Computed values

Q: What does r2SCAN give for a Zn atom (neighbours O at 1.90, 1.97, 2.05 and 2.06 Å; H at 1.78 Å; nearest metal Zn at 2.96 Å; 1.78 Å from the defect) at interstitial H (charge 0; as H on metal; nearest metals Zn at 1.8 Å, Zn at 1.8 Å, Ga at 3.1 Å, In at 3.1 Å and Zn at 3.2 Å) in a-In–Ga–Zn–O with cation ratio In:Ga:Zn = 1:1:4 (remark: a learned potential made the glass; the structure isn't a minimum in HSE06; this form is never the stable one in HSE06)?
A: The site-projected s spin magnetisation (PAW sphere) is -0.012 electrons, the p-orbital spin population in the atom's PAW sphere is 0.001 electrons and the atomic d spin population ρd within the PAW radius is 0.075 electrons.

Q: What does scalar-relativistic MP2 give for an isolated neutral Si–Ta atom pair (zero of energy at infinitely separated atoms, lowest electronic state obtained) (remark: not checked against measurements; lacks spin-orbit coupling, which matters here; less sure, as one determinant describes the pair poorly)?
A: The potential energy of interaction with the atoms 1.4 Å apart is 18.95 eV and the potential energy of interaction with the atoms 1.8 Å apart is 0.159 eV.

Task: estimate the a collision-limit estimate on r²SCAN-D4//PBE0-D3(BJ) result for the gas-phase reaction PbF4 → PbF3 + F (remark: not checked against measurements).
Answer: log10 k∞ (s⁻¹), upper bound, 200 °C -14.4, log10 k∞ (s⁻¹), upper bound, 300 °C -8.8 and log10 k∞ (s⁻¹), upper bound, 400 °C -4.8

Task: estimate the r²SCAN+rVV10 result for the band of the symmetric N-H stretch of hydrogen-bonded NH2 bonded to N (one mode per cell) at the reacting site after the step N-MoF5* + N2H4 → N-MoF4(NHNH2)* + HF (earlier: MoF6 binds at N-H and loses F as HF; one surface proton had also moved) on β-Si3N4(0001) with 6.0 NH2/nm² and 6.0 NH/nm² (simulation cell of 1.5 nm²) (remark: such values missed their lab check in r2SCAN+rVV10; the product may have lower forms; rough for a hydrogen-bonded group).
Answer: anharmonic frequency (Morse estimate) 3231 1/cm

Q: What does r²SCAN+rVV10 give for the reaction Si3H8(g) + H* → Si2H5* + SiH4(g) (exchange with a surface group; the molecule's Si atom gives one of its own H atoms to the leaving group, and takes the surface's) at a surface Ge atom on H/Ge(110) (surface supercell of 1.36 nm²)?
A: The d(Si–Ge) at the TS (bond formed) is 3.29 Å, the TS bond distance Si-H, shorter of the two bonds formed in the reaction is 1.57 Å, the TS bond distance Si-H, longer of the two bonds formed in the reaction is 2.12 Å, the R(Si-Si) in the transition-state geometry, bond broken is 2.89 Å, the transition-state interatomic distance of the Si–H bond broken in the reaction is 1.76 Å and the transition-state interatomic distance of the Ge–H bond broken in the reaction is 1.58 Å.

Q: What does PBE0-D3(BJ) give for the gas-phase reaction AuMe(thf) → AuMe + THF (thf: tetrahydrofuran)?
A: The Au-O bond length to the leaving ligand in the reactant is 2.212 Å, the total Wiberg-Mayer bond index to the leaving ligand is 0.16, the inverse compliance constant of the breaking bond is 92 N/m, the sum of Bader atomic charges over the leaving ligand in the reactant is 0.08 e and the non-ZPE-corrected dissociation energy to fragments in their unrelaxed geometries is 89 kJ mol⁻¹.

Task: estimate the r²SCAN+rVV10//rev-vdW-DF2 result for an adlayer of NiCp on Ni-terminated δ-Ni2Si(100) (axes b < a < c) (1.57 nm² cell) (remark: not checked against measurements; lies above a mixture of thinner and denser layers in rev-vdW-DF2).
Answer: mean energy of formation per adsorbate from Ni(s), CH4(g) and H2(g) at 1.9 per nm² 5.04 eV and mean energy of formation per adsorbate from Ni(s), CH4(g) and H2(g) at 5.1 per nm² 6.32 eV

Task: estimate the rev-vdW-DF2 result for N2H4* + F* → NH2NH* + HF* on Mo(110) (remark: this method missed its lab check; a lower minimum lies just before the saddle).
Answer: activation energy relative to the separately adsorbed reactants 0.77 eV

Task: estimate the HSE06 on r²SCAN geometries result for an O atom (neighbours Zn at 2.09 Å (which has 4 O), Ga at 2.12 Å (4 O), In at 2.16 Å (5 O), Zn at 2.32 Å (5 O); 2.39 Å from the defect) at an O vacancy (charge +1; the missing O was bonded to 2 Ga and 1 Zn; nearest metals Ga at 1.5 Å, Ga at 1.6 Å, Zn at 3.0 Å, Zn at 3.1 Å and Zn at 3.5 Å) in amorphous In-Ga-Zn oxide (In:Ga:Zn = 1:3:6) (remark: a learned potential made the glass; this form is never the stable one in HSE06).
Answer: site-projected s spin magnetisation (PAW sphere) 0.012 electrons and p-orbital spin population in the atom's PAW sphere 0.080 electrons

Task: estimate the LDA result for a 3-layer stack of BN in Ab Ca Ab stacking (site order bottom to top, uppercase = anion, E_ext = D/ε0 along +z (up), fixed ions) (remark: not checked against measurements).
Answer: electronic polarizability per area α⊥/ε_0 (from the slope of the potential step versus applied field) 6.25 Å

Task: estimate the HSE06 result for the B_Si–Cr_i complex in diamond cubic Si (space group Fd-3m, No. 227) (charge +1, spin 2, about Cs symmetry, nucleus: B with 4 Si at 2.09 to 2.19 Å and 1 Cr at 2.23 Å, part of the defect, 2.23 Å from the atom with the most spin).
Answer: ¹¹B nuclear quadrupole coupling eQV_zz/h -0.87 MHz, quadrupole asymmetry parameter 0.89, Voronoi atomic spin population ρ -0.005 electrons, l = 0 projected spin population in the atom's PAW sphere -0.008 electrons and p-orbital spin population in the atom's PAW sphere -0.021 electrons

Task: estimate the DD-PBE0 on HSE06 geometries result for the C_O–Ga_Si complex in quartz (SiO2) (space group P3_221, No. 154) (charge 0, spin 1/2, about C1 symmetry, nucleus: Ga with 2 O at 1.75 to 1.77 Å and 1 C at 1.89 Å, part of the defect, 1.89 Å from the atom with the most spin) (remark: the isotropic part lacks core polarization).
Answer: A_iso(⁶⁹Ga) -272 MHz and Ga-69 dipolar hyperfine constant A_dip (A∥ = A_iso + 2A_dip) 6.05 MHz